First-principles data

## monoclinic HfO$_{2}$, $\mathrm{Ir_{i}}$ defect, net spin 0 μB at charge +3 and 1 μB at charge +2
DFT-r2SCAN results
configuration-coordinate difference ΔQ between the q = +3 and q = +2 equilibrium geometries: 4.22 amu^½ Å
largest atom displacement on changing charge state, +3/+2: 0.50 angstrom

## Si, $\mathrm{Co_{Si}}$ defect, net spin 1 μB at charge 0 and 2 μB at charge -1
HISS results
remark: may be a broken-symmetry spin state
configuration-coordinate difference ΔQ between the q = 0 and q = -1 equilibrium geometries: 1.27 amu^½ Å
largest atom displacement on changing charge state, 0/-1: 0.07 angstrom

## beta-N$_{4}$Si$_{3}$ (P6$_{3}$/m, no. 176), $\mathrm{Ge_{Si}}$–$\mathrm{Va_{N}}$ center, on the N site with 3 Si neighbours at a mean 1.73 Å, net spin 0 μB at charge +1 and 1 μB at charge 0, in a metastable form at charge +1
DD-r²SCAN results
configuration-coordinate difference ΔQ between the q = +1 and q = 0 equilibrium geometries: 2.32 amu^½ Å
largest atom displacement on changing charge state, +1/0: 0.27 angstrom